Simulation summary

## (-111)-oriented monoclinic ZrO2 after surface hydroxylation (4.5 × 10¹⁴ OH/cm² in bridging sites), C atom (bonded to O and 2 C, and to O of the surface) of intact adsorbed acetylacetone (enol), areal coverage of 0.75 per square nanometer
r²SCAN ΔSCF on r²SCAN+rVV10 geometries results
remark: its lab check passed, but had no case like this; at best metastable, as a reacted form is lower; a bond of the surface opens
binding energy E_b of the carbon 1s level with respect to the vacuum level of the surface without adsorbates (calibrated to one measured line): 292.89 eV

## CoSi2(111) without adsorbates, its outer trilayer consisting of one Co plane between two Si planes, C atom (bonded to 3 H and C; one of 4 alike) of intact adsorbed Si(OEt)4, areal coverage of 0.91 per square nanometer
r²SCAN ΔSCF on r²SCAN+rVV10 geometries results
remark: its lab check passed, but had no case like this; the hole is probably overscreened in this small cell
carbon 1s electron binding energy below the Fermi level after calibration against a single experimental peak: 285.13 eV